Simulation summary

gas-phase dissociative ionization e⁻ + Hf(NH2)(NMe2)2 → Hf(NMe2)2 + NH2⁺ + 2 e⁻ by r²SCAN-D4//ωB97X-D3(BJ) (remark: not checked against measurements) => minimum energy thermochemically required for the reaction at 0 K 15.60 eV
amorphous Si3N4 with 4.3 NH2 and 4.3 NH per nm², dichlorobis(cyclopentadienyl)hafnium adsorbed on a full inhibitor layer of acetylacetone (enol) (bound by Hacac + NH2* → C5H7O2* + NH3; 3.4 per nm²), less one molecule per cell,, 1.16 nm² cell by r²SCAN+rVV10 (remark: not checked against measurements; one patch of a glass that a learned potential made; the slab has a lower form) => adsorption energy for molecular (undissociated) adsorption, negative if favourable -0.96 eV
the reaction CH2N* → CH2* + N* on Si-terminated NiSi2(111) by rev-vdW-DF2 (remark: this method missed its lab check) => activation barrier relative to the adsorbed reactant 1.70 eV
the reaction Al(C2H5)2Br* → Al(C2H5)2* + Br* on Al-terminated Al3Ta(110) by optB88-vdW//rev-vdW-DF2 (remark: this method puts whole depositions too far uphill) => ΔE$_{r}$ (each adsorbed species calculated separately) 0.39 eV
Si(100)-(2×1), with one H on each dimer atom, band of the C-H stretch of CH2 bonded to C and N (the higher in wavenumber of 2 such; 2 modes per cell) at the reacting site after the step Si-H* + Hf(NEtMe)4 → Si-Hf(NEtMe)3* + HNEtMe, 1.2 nm² cell by rev-vdW-DF2 (remark: the product may have lower forms) => intensity-weighted centroid of the harmonic frequencies 2959 cm^-1
lone Au adatom on the Ru(0001)-(1×1)-H surface with H at the fcc sites by RPBE (remark: the same calculation in r2SCAN+rVV10 missed its lab check on barriers) => adatom migration barrier for hopping in the most favourable direction 0.234 eV
second transition state for Si–O bond cleavage in SiF$_{3}$-OSiH$_{3}$ (SiO$_{2}$ cluster model) by HF in aqueous solution, 3 further explicit waters, etchant at 1 mol/L, associative path; at this point: Si-O forms and H transfer by ωB97M-V/SMD//B3LYP-D4 => Wiberg bond order between the central Si and the leaving O 0.61, IAO charge on the central Si atom 2.04 e, IAO atomic charge on the departing O atom -0.99 e, WBI of the forming Si–O bond 0.06
gas-phase dissociative electron attachment e⁻ + MgCl(OMe) → MgCl⁻ + OCH3 by B2GP-PLYP-D3(BJ)//ωB97X-D3(BJ) (remark: not checked against measurements) => minimum energy thermochemically required for the reaction at 0 K 2.55 eV
amorphous In-Ga-Zn-O (In:Ga:Zn = 2:2:1), random O atom, defects: none by r²SCAN with half a core hole (remark: such values missed their lab check; a learned potential made the glass) => photon energy at which the O K-edge absorption cross-section rises to 0.25 Mb (mean of 32 sites, 1 eV broadening, calibrated on the experimental ZnO peak) 531.82 eV, lowest O K-edge XAS onset energy among 32 sites (at a cross section of 0.25 Mb, broadened by 1 eV, aligned to the experimental ZnO peak) 530.79 eV, onset energy E$_{onset}$ of the O K absorption edge at 0.25 Mb (largest of 32 site values, 1 eV broadening, calibrated against the measured ZnO peak) 533.44 eV, 1σ width of the distribution of O K-edge absorption onset energies over 32 sites 0.58 eV, site-averaged oxygen K-edge X-ray absorption onset for the 7 atoms bound to 2 indium and 1 gallium (taken at 0.25 Mb after 1 eV broadening and calibration to the experimental peak of ZnO) 531.69 eV, site-averaged oxygen K-edge X-ray absorption onset for the 3 atoms bound to 3 indium and 1 zinc (taken at 0.25 Mb after 1 eV broadening and calibration to the experimental peak of ZnO) 531.64 eV
thermal ALD of Ir on Ir(111) from IrH(PF3)4, then O2, then H2, doses: 10 Pa for 2 s then 100 Pa for 10 s then 100 Pa for 10 s, with 5 s purges by a mean-field microkinetic model on rev-vdW-DF2 (worse than guessing on published processes) (remark: this model missed its lab check; self-limited growth) => net Ir GPC at 100 °C 1.2 atoms/nm²
the gas-phase dissociative ionization e⁻ + SbH2(SH) → SbH2⁺ + SH + 2 e⁻ by B2GP-PLYP-D3(BJ)//ωB97X-D3(BJ) (remark: not checked against measurements) => minimum energy thermochemically required for the reaction at 0 K 11.08 eV
freestanding anatase (I41/amd) TiO$_{2}$ (112) slab with 6 cation layers, 29 Å² surface cell, 1 HCl added to each of the top and bottom faces by PBEsol on r²SCAN+rVV10 geometries (remark: not checked against measurements; these methods wrongly put other TiO2 phases below rutile) => total energy referenced to the bulk P42/mnm rutile phase and isolated HCl molecules (T = 0 K) 17.4 meV per cation, total energy of the uncleaved crystal relative to that of bulk rutile (space group P42/mnm) -63.4 meV per cation
acetic acid adsorbed on aminated monoclinic HfO2(001), with 3.8 bridging NH2 and 3.8 bridging OH per nm², coverage 0.95 per nm², reacted: split into C2H3O2 (on Hf) and H (on N), 1 O-H bond opened by HSE06-D3//r²SCAN+rVV10 (remark: not checked against measurements; the surface is metastable, as it has a lower form; other products may be lower) => energy of reactive adsorption from the gas phase, negative for exothermic adsorption -1.77 eV
indium gallium zinc oxide (space group R3m, #160), In-site As, ordered host, defect charge +2, defect density 1E20/cm³, carrier scattering of phonons omitted, direction-averaged by HSE06 (partly with r²SCAN force constants) + T-matrix and Boltzmann transport (remark: the same calculation in r2SCAN missed its lab check on dopants that give free carriers; the defect's scattering is probably a little low; the real, disordered material conducts heat much less well; probably a little high, from the phonon mesh) => drop in κ$_{lat}$ at T = 300 K 14 %, additional thermal resistivity at 300 K 6.7 m K/kW
alpha-alumina (space group R$\bar{3}$c, #167), O-site P, q = +5, P relaxed off-site to a vacancy–interstitial-like geometry, no electron–phonon scattering, defect density 1e20 cm⁻³ by PBEsol (partly with r²SCAN force constants) + T-matrix and Boltzmann transport (remark: the same calculation in r2SCAN missed its lab check on dopants that give free carriers; the defect's scattering is probably a little low) => mean defect-induced phonon scattering rate at 2 THz 6.0 ns⁻¹, mean defect-induced phonon scattering rate at 3 THz 99 ns⁻¹, mean defect-induced phonon scattering rate at 4 THz 250 ns⁻¹, mean defect-induced phonon scattering rate at 6 THz 350 ns⁻¹, mean defect-induced phonon scattering rate at 8 THz 320 ns⁻¹, mean defect-induced phonon scattering rate at 12 THz 320 ns⁻¹
free-standing HfO$_{2}$ slab (parent phase: tetragonal P42/nmc, orientation: (101), cation layers: 6), indexed on a 3.6 × 3.6 × 5.2 Å cell, bare, doped with 1 Nb for Hf and 1 N for O per 45 Å² cell, dopants in the middle layers by r²SCAN+rVV10 (remark: not checked against measurements; the doped film is only metastable; the k-mesh can miss a band edge) => ionisation potential referenced to the higher of the two faces' vacuum levels 7.16 eV, ionisation energy I measured to the lower of the slab's two vacuum levels 7.12 eV, electron affinity (E$_{vac}$ − E$_{C}$), higher-E$_{vac}$ face 3.38 eV, electron affinity (EA) on the lower-vacuum-level side 3.35 eV, computed band gap (counting any surface states) 3.77 eV
gas-phase dissociative ionization e⁻ + AlCl2(SMe) → AlCl2⁺ + SMe + 2 e⁻ by B2GP-PLYP-D3(BJ)//ωB97X-D3(BJ) (remark: not checked against measurements) => minimum energy thermochemically required for the reaction at 0 K 11.56 eV
gas-phase DEA pathway of B(NCO)$_{3}$ with B(NCO)$_{2}$⁻ as the ionic fragment and NCO as the neutral fragment by PBE0-D3(BJ)//ωB97X-D3(BJ) (remark: not checked against measurements) => minimum energy thermochemically required for the reaction at 0 K 4.50 eV
HCN adsorbed on the Co(0001) surface by RPBE//rev-vdW-DF2 (remark: the same calculation in rev-vdW-DF2 missed its lab check) => E$_{ad}$ (negative = bound) -1.01 eV, ΔE$_{f}$ (vs. CH$_{4}$(g), NH$_{3}$(g), H$_{2}$(g)) 2.19 eV
dititanium nitride (space group P4$_{2}$/mnm, #136), lithium impurity atoms dissolved, rich limits from the elemental reference phases or the onset of spontaneous vacancy formation, neglecting secondary compound phases by optB86b-vdW on r²SCAN geometries (remark: not checked against measurements; this route is in doubt) => Q$_{int}$ (equilibrium, Ti-rich, from the most stable site) 1.38 eV, Q$_{int}$ (equilibrium, N-rich, from the most stable site) 3.55 eV
the aqueous half-reaction [Fe(C6H4O2)(H2O)4]⁺ + e⁻ ⇌ [Fe(C6H4O2)(H2O)4], ligand, in any protonation state: catecholate by ωB97M-V/SMD//B3LYP-D4 with 12 explicit outer waters (remark: the method's mean absolute error on like measurements is 0.19 V; a ligand is largely a radical, so the oxidation state is only formal) => E°_red (vs. SHE) 0.57 V
the gas-phase ion-pair formation e⁻ + RuMeF → RuF⁺ + CH3⁻ + e⁻ by ωB97M-V//ωB97X-D3(BJ) (remark: not checked against measurements) => minimum energy thermochemically required for the reaction at 0 K 10.60 eV
gas-phase dissociative electron attachment e⁻ + Mg(tBu)Cl → MgCl⁻ + tBu by B2GP-PLYP-D3(BJ)//ωB97X-D3(BJ) (remark: not checked against measurements) => minimum energy thermochemically required for the reaction at 0 K 0.52 eV
amorphous In-Ga-Zn oxide (In:Ga:Zn = 2:1:2), O atom (neighbours Zn at 1.96 Å (which has 4 O), In at 2.08 Å (5 O), In at 2.09 Å (6 O); 3.01 Å from the defect) at an O vacancy (charge 0; the missing O was bonded to 1 In and 2 Ga; nearest metals Ga at 1.6 Å, Ga at 1.6 Å, In at 2.7 Å, Ga at 3.2 Å and Zn at 3.3 Å) by LAK with a full core hole on r²SCAN geometries (remark: such values missed their lab check; a learned potential made the glass) => chemical shift of the O K absorption edge onset vs. the same atom with the defect absent -0.15 eV, O K-edge absorption centroid shift relative to the same atom without the defect 0.08 eV
anatase TiO2 with 1 Sc for Ti and 1 V for Ti in 8 formula units, lowest arrangement found, stress-free, space group P-42m, the ideal anatase cell's axes a ≤ b by PBEsol (remark: the same calculation in PBEsol on the r2SCAN+rVV10 structure missed its lab check) => ε$_{∞}$ along a 6.88, clamped-ion permittivity along the b axis 6.88, optical dielectric constant along the c axis 6.42
θ-CuAl$_{2}$(001) slab with one Si atom substituted at the Cu site 3.5 Å below its Al-terminated surface by RPBE on rescaled rev-vdW-DF2 geometries (remark: the same calculation in rev-vdW-DF2 missed its lab check on pure metals; run without spin, though it may be magnetic) => substitutional energy of Si at the Cu site (μ_Si and μ_Cu from the pure solids) 0.95 eV
niobium (space group Im$\bar{3}$m, #229), interstitial B by RPBE (remark: not checked against measurements) => site energy of B relative to its most favourable site, E$_{f}$ − E$_{f}$,min 0.00 eV
low-cristobalite SiO$_{2}$(101) with 4.9 F per nm², ligand transfer F* + HCl → Cl* + HF, which hands Cl to a top Si atom (originally bonded to 3 O and 1 F), 1.63 nm² slab cell by r²SCAN+rVV10 => Bader charge on the reacting Si atom in the transition state 3.31 e, Bader charge on the reacting F atom in the transition state -0.79 e, Bader charge on the reacting H atom in the transition state 0.60 e, Bader charge on the reacting Cl atom in the transition state -0.61 e
amorphous In-Ga-Zn oxide (In:Ga:Zn = 3:1:1), In atom (bonded to 5 O; 2.71 Å from the defect) at an O vacancy (charge +2; the missing O was bonded to 3 In; nearest metals In at 2.2 Å, In at 2.2 Å, In at 2.7 Å, In at 3.4 Å and In at 3.6 Å) by LAK on r²SCAN geometries (remark: such values missed their lab check, which had only other elements; a learned potential made the glass; includes a lasting rearrangement of the glass) => QCC C_Q for In-115 -239 MHz
TaSi2 (space group P6422), (11-20) surface, outer planes as cut: Si2/Ta2Si2/TaSi2/Si2 at depths of 0.0/0.1/1.3/2.4 Å by optB88-vdW//rev-vdW-DF2 (remark: not checked against measurements) => work function φ 4.42 eV; vs lab value: TaSi2 (P6222): work function = 4.71 eV (298 K)
a single Cu adatom on bare CoSi2(111), ending in a Si-Co-Si trilayer by r²SCAN+rVV10 => nearest-neighbour distance to Si at the preferred adsorption site 2.36 Å, vertical distance above the outermost atom of the clean surface, at the minimum-energy site 0.77 Å, atoms-in-molecules (AIM) charge at the lowest-energy site 0.02 e, adatom local spin magnetic moment, magnitude, by Hirshfeld analysis at the energetically most favourable site 0.00 μB
gaseous AlH(OSiH3), name: hydrido(siloxo)aluminium by binary-encounter-Bethe (BEB) theory on Hartree-Fock orbitals with an ωB97M-V threshold (remark: not checked against measurements) => k$_{iz}$ (Maxwellian, T$_{e}$ = 2 eV) 4.9e-16 m³/s, k$_{iz}$ (Maxwellian, T$_{e}$ = 3 eV) 2.9e-15 m³/s, k$_{iz}$ (Maxwellian, T$_{e}$ = 5 eV) 1.5e-14 m³/s, k$_{iz}$ (Maxwellian, T$_{e}$ = 10 eV) 7e-14 m³/s